DFT results

compound, space group, case, functional, remark, result
cristobalite-type BAsO4, I-4, F on O's site, r2SCAN with HSE06 band edges, further charges may be stable, zero phonon line (hole capture at charge -1) 3.88 eV; relaxation energy (hole capture at charge -1) 1.22 eV; mean phonon energy (hole capture at charge -1) 86 meV; lower bound on the Huang Rhys factor (hole capture at charge -1) 14.2; classical barrier to nonradiative capture (hole capture at charge -1) 1.44 eV; emission peak if radiative (hole capture at charge -1) 2.65 eV
LaAsO, "P21/m, No. 11", "(011) face, terminated by As over O", r²SCAN, -, tensile surface stress averaged over directions 0.3 N/m
BeGeN2, "Pna21, No. 33", interstitial hydrogen atom, HSE06, -, transition level above valence band (+1/-1) 3.31 eV; transition level below conduction band (+1/-1) 1.72 eV
BaSiN2, Cmce, "N vacancy, site 8f at 0 0.1 0.42", HSE06, -, transition level above valence band (0/-1) 3.08 eV; transition level below conduction band (0/-1) 1.04 eV
Mg2CdZnSe4, "I-42m, No. 121", "lithium-on-cadmium substitution, optimal growth conditions for forming the defect", r2SCAN+rVV10 with HSE06 band edges, further charges may be stable, formation energy with Fermi level in mid gap 0.31 eV
C10H14N2O8P2Zn2, P21/c, "(10-2) surface, ending in H (out of ZnH) over C (out of CPO), N, H, C and H, from the bulk band edges", HSE06, -, electron affinity 3.30 eV
TiAs2O7, "C2/c, No. 15", interstitial hydrogen atom, r2SCAN with HSE06 band edges, -, zero phonon line (hole capture at charge 0) 3.80 eV; relaxation energy (hole capture at charge 0) 0.80 eV; mean phonon energy (hole capture at charge 0) 91 meV; lower bound on the Huang Rhys factor (hole capture at charge 0) 8.8; classical barrier to nonradiative capture (hole capture at charge 0) 2.81 eV; emission peak if radiative (hole capture at charge 0) 3.00 eV
AgGaTeSe, Cc, "Mg on Ga's site, in the growth that favours it most", r2SCAN+rVV10 with HSE06 band edges, -, formation energy with Fermi level at valence band top (charge 0) 1.25 eV; formation energy with Fermi level at valence band top (charge -1) 1.28 eV
K6HgSe4, P63mc, "(11-20) surface, ending in K over KSe, from the bulk band edges", r2SCAN+rVV10, -, electron affinity 1.41 eV
RbLaW2O8, "C2/m, No. 12", "lanthanum-on-tungsten antisite defect, Wyckoff position 4h (0, 0.34, 0.5)", r2SCAN with HSE06 band edges, -, zero phonon line (electron capture at charge -2) 2.58 eV; relaxation energy (electron capture at charge -2) 0.87 eV; mean phonon energy (electron capture at charge -2) 58 meV; lower bound on the Huang Rhys factor (electron capture at charge -2) 15.1; classical barrier to nonradiative capture (electron capture at charge -2) 0.84 eV; emission peak if radiative (electron capture at charge -2) 1.71 eV
ordered InAs0.5P0.5, "P-4m2, No. 115", "interstitial hydrogen atom, optimal growth conditions for forming the defect", r2SCAN+rVV10 with HSE06 band edges, -, formation energy with Fermi level at valence band top (charge +1) 0.92 eV; formation energy with Fermi level at valence band top (charge 0) 1.80 eV; formation energy with Fermi level at valence band top (charge -1) 2.92 eV
Ca5Si2N6, "C2/m, No. 12", silicon self-interstitial, HSE06, -, transition level above valence band (+1/0) 1.95 eV; transition level below conduction band (+1/0) 1.77 eV; transition level above valence band (0/-1) 2.35 eV; transition level below conduction band (0/-1) 1.37 eV; transition level above valence band (-1/-2) 3.04 eV; transition level below conduction band (-1/-2) 0.68 eV
Al4SiO8, "C2/m, No. 12", "nitrogen-on-oxygen substitution, atomic position 4i: 0.36, 0, 0.54", r2SCAN with HSE06 band edges, -, unpaired electrons (charge +2) 1; unpaired electrons (charge +1) 0.00; unpaired electrons (charge 0) 1; unpaired electrons (charge -1) 0.00
Ba2Bi, "I4/mmm, No. 139", "(101) face, terminated by half a layer of Ba over Ba and Bi", r2SCAN+rVV10, -, work function 2.27 eV
Sr2MgBiSb, "Cmc21, No. 36", "lithium-on-strontium substitution, 4a position with (x, y, z) = (0, 0.03, 0)", HSE06, -, transition level above valence band (0/-1) 0.03 eV; transition level below conduction band (0/-1) 1.15 eV
HfVGe, "I4/mmm, No. 139", "(103) face, terminated by half a layer of V over Ge", r²SCAN, -, work function 4.21 eV
B2 ZrPd, "Pm-3m, No. 221", "(110) face, terminated by ZrPd over ZrPd", r²SCAN, -, outer atoms move out from slab middle (Zr) 0.12 Å; outer atoms move out from slab middle (Pd) -0.21 Å
monoclinic InSe, "C2/m, No. 12", arsenic-on-selenium substitution, r2SCAN+rVV10 with HSE06 band edges, -, transition level above valence band (+1/-1) 0.24 eV; transition level below conduction band (+1/-1) 1.34 eV
Ca3Sn2O7, Cmc21, "(110) surface, ending in O (out of CaO) over Ca (out of CaO) and SnO2", r²SCAN, -, outer atoms move out from slab middle (O) -0.30 Å
Na2ZnV2O7, "P-421m, No. 113", "(100) face, terminated by NaO over VO", r²SCAN, -, tensile surface stress averaged over directions 0.2 N/m
CoSnF6, "R-3, No. 148", "(01-12) face, terminated by half a layer of F over 2 F and CoSn", r2SCAN+U, -, tensile surface stress averaged over directions 0.2 N/m
ordered ZnTe0.5Se0.5, "Cm, No. 8", "tellurium-on-zinc antisite defect, Wyckoff site 2a, (x, y, z) = (0.24, 0, 0.75), atomic chemical potentials minimizing the defect formation energy", r2SCAN+rVV10 with HSE06 band edges, -, formation energy with Fermi level in mid gap 2.21 eV
Hf9Mo4Si, "P63/mmc, No. 194", "(10-11) face, terminated by Mo over Hf", r²SCAN, -, work function 3.84 eV
BaB2Se6, Cmce, "neutral Se vacancy, site 16g at 0.21 0.19 0.59, Se-rich", r²SCAN, -, unrelaxed formation energy 2.20 eV; change of net moment 0.0 μB